According to DFT (r2SCAN), SrScRu2Ge2 (#99) has a density of 6.267 g/cm³, a mean distance to the nearest neighbour of 2.649 Å, a lattice constant a of 4.254 Å, a lattice constant c of 7.027 Å and a mean distance from the Sc site to its 9 nearest neighbours of 2.885 Å.
According to DFT (r2SCAN), In3BN2P2 (#115) has a density of 5.508 g/cm³, a mean distance to the nearest neighbour of 2.134 Å, a lattice constant a of 3.553 Å, a lattice constant c of 10.63 Å and a mean distance from the In site to its first shell of neighbours of 2.174 Å.
According to DFT (r2SCAN), NaCl-type MgTe has a density of 4.804 g/cm³, a mean distance to the nearest neighbour of 2.972 Å, a lattice constant a of 5.944 Å and a mean distance from Te to its 6 nearest neighbours of 2.972 Å. When MgTe (hexagonal, P63mc) is measured, the density is 3.86 g/cm³.
At the hybrid DFT (HSE06) level, BeHgGeS4 (#82) shows a density of 4.622 g/cm³, a mean distance to the nearest neighbour of 2.193 Å, a lattice constant a of 5.495 Å, a lattice constant c of 9.768 Å and a mean distance from the S site to its 3 nearest neighbours of 2.298 Å.
At the DFT (r2SCAN) level, HfNbO4 (#109) (remark: doubtful: two programs disagree under PBEsol) shows a density of 7.594 g/cm³.
According to DFT (r2SCAN), antiperovskite Mn3InN (Pm-3m) has a density of 7.181 g/cm³, a mean distance to the nearest neighbour of 2.209 Å, a lattice constant a of 4.080 Å and a mean distance from the In site to its 12 nearest neighbours of 2.885 Å. Measurements on Mn3InN (Pm-3m) find a = 4.021 Å (cubic, 298 K).
At the DFT (r2SCAN) level, Fe2Pd3Cu (P4/mmm) shows a density of 10.08 g/cm³, a mean distance to the nearest neighbour of 2.643 Å, a lattice constant a of 2.740 Å, a lattice constant c of 10.85 Å and a mean distance from the Cu site to its 12 nearest neighbours of 2.669 Å.
According to DFT (r2SCAN), Zn3SnO (#221) has a density of 7.035 g/cm³, a mean distance to the nearest neighbour of 2.314 Å, a lattice constant a of 4.274 Å and a mean distance from the Zn site to its 2 nearest neighbours of 2.137 Å.
According to HSE06+D3, CaAgTeCl (#166) has a density of 4.904 g/cm³, a mean distance to the nearest neighbour of 2.835 Å, a lattice constant a of 4.551 Å, a lattice constant c of 35.23 Å and a mean distance from the Te site to its 7 nearest neighbours of 3.007 Å.
At the DFT (r2SCAN) level, MgY2ScAs (#123) shows a density of 3.568 g/cm³, a mean distance to the nearest neighbour of 2.843 Å, a lattice constant a of 5.447 Å, a lattice constant c of 5.052 Å and a mean distance from the As site to its 6 nearest neighbours of 2.657 Å.
According to DFT (r2SCAN), ordered InP0.5As0.5 (#11) has a density of 5.081 g/cm³, a mean distance to the nearest neighbour of 2.457 Å, a lattice constant a of 7.336 Å, a lattice constant b of 4.236 Å, a lattice constant c of 7.467 Å and a β of the conventional cell of 109.1 °.
At the DFT (r2SCAN) level, Ba2MgSi (#38) shows a density of 3.610 g/cm³, a mean distance to the nearest neighbour of 3.142 Å, a lattice constant a of 4.710 Å, a lattice constant b of 5.051 Å, a lattice constant c of 12.64 Å and a mean distance from the Mg site to its 2 nearest neighbours of 2.734 Å.